DFT results

When AmScSb [P4/nmm] is calculated with r2SCAN+rVV10, the average interband ε₂ between 800 and 2500 nm is 14. When Y4PtAuSe2 [P2/m] is calculated with r2SCAN+rVV10, the average interband ε₂ between 800 and 2500 nm is 19. We ran r2SCAN on AgSe2 [Pnnm, No. 58] and found that its average interband ε₂ between 800 and 2500 nm is 7.5. We ran r2SCAN on Sc4SnS2 [Cmcm, No. 63] and found that its average interband ε₂ between 800 and 2500 nm is 27. We ran r2SCAN+rVV10 on LiLaBi2 [P4/nmm] and found that its average interband ε₂ between 800 and 2500 nm is 9.2. We ran r2SCAN on YCo2GeB [I4mm, No. 107] and found that its average interband ε₂ between 800 and 2500 nm is 23. When CaGa2Ge2 [P-3m1, No. 164] is calculated with r2SCAN, the average interband ε₂ between 800 and 2500 nm is 4.8. We ran r2SCAN on HfMn2 [R-3m] and found that its average interband ε₂ between 800 and 2500 nm is 36. When Nb3VMn4 [P4/mmm, No. 123] is calculated with r2SCAN, the average interband ε₂ between 800 and 2500 nm is 38. When Y3Au2Zn2Si4 [Immm, No. 71] is calculated with r2SCAN, the average interband ε₂ between 800 and 2500 nm is 22. When LaSc2Te4 [Cmcm] is calculated with r2SCAN+rVV10, the average interband ε₂ between 800 and 2500 nm is 6.1. We ran r2SCAN on Mg3Rh2Ga2 [R-3m, No. 166] and found that its average interband ε₂ between 800 and 2500 nm is 23. We ran r2SCAN on TiTa2Nb2B6 [Cmmm, No. 65] and found that its average interband ε₂ between 800 and 2500 nm is 39. We ran r2SCAN on YCoIn5 [P4/mmm, No. 123] and found that its average interband ε₂ between 800 and 2500 nm is 31. When Au5Sb [C2/m, No. 12] is calculated with r2SCAN, the average interband ε₂ between 800 and 2500 nm is 41. When Zr3PdIn4 [P4/mmm, No. 123] is calculated with r2SCAN, the average interband ε₂ between 800 and 2500 nm is 32.